Simulation summary

Task: estimate the PBEsol on HSE06 geometries result for Ti on Al's site in wurtzite AlN (P63mc) (charge -1, spin 1, about C3v symmetry, nucleus: Al with 4 N at 1.84 to 1.92 Å, 3.22 Å from the atom with the most spin, mean of 3 alike) (remark: the isotropic part lacks core polarization).
Answer: ²⁷Al Fermi contact coupling A_iso 3.75 MHz and ²⁷Al anisotropic hyperfine constant b (A∥ = a + 2b) -0.26 MHz

Q: What does HSE06 give for Cl on O's site next to Mg on Al's site in alpha-Al2O3 (R-3c) (charge +1, spin 1/2, about C1 symmetry, nucleus: Al with 6 O at 1.82 to 2.03 Å, 1.86 Å from the atom with the most spin) (remark: this charge is never the stable one; the isotropic part lacks core polarization)?
A: The ²⁷Al Fermi contact coupling A_iso is -27.5 MHz and the ²⁷Al anisotropic hyperfine constant b (A∥ = a + 2b) is 0.94 MHz.

Q: What does DD-PBE0 on HSE06 geometries give for the N_O-Al_La associate in A-La₂O₃ (charge +2, spin 1/2, on the O site with 4 La at a mean 2.39 Å, about C1 symmetry, nucleus: Al with 3 O at 1.78 Å and 1 N at 1.94 Å, part of the defect, 1.94 Å from the atom with the most spin) (remark: the isotropic part lacks core polarization)?
A: The ²⁷Al Fermi contact coupling A_iso is -24.9 MHz and the ²⁷Al anisotropic hyperfine constant b (A∥ = a + 2b) is 1.46 MHz.

Task: estimate the HSE06 result for the Mg_Ga-Al_Ga associate in beta-Ga₂O₃ (charge 0, spin 1/2, on the Ga site with 6 O at a mean 2.00 Å and the Ga site with 6 O at a mean 2.00 Å, about C1 symmetry, nucleus: Al with 6 O at 1.88 to 2.00 Å, part of the defect, 2.0 Å from the atom with the most spin) (remark: the isotropic part lacks core polarization).
Answer: ²⁷Al Fermi contact coupling A_iso -15.9 MHz and ²⁷Al anisotropic hyperfine constant b (A∥ = a + 2b) 1.05 MHz